Simulation summary

Calculations on Yb7Ni4InGe12 [P4/m] with r2SCAN yield a net spin moment μ_S from a spin-orbit calculation of 0.64 μB per formula unit. Calculations on Y5Co2Sn [I4/mcm] with r2SCAN yield a 4d-projected electron count per Y site in the occupied bands of 2.1, an occupied Y 4d band center relative to the Fermi level of -1.58 eV, a 3d-projected electron count per Co site in the occupied bands of 7.8, an occupied Co 3d band center relative to the Fermi level of -1.98 eV, a 5s-projected electron count per Sn site in the occupied bands of 1.4 and an occupied Sn 5s band center relative to the Fermi level of -7.61 eV.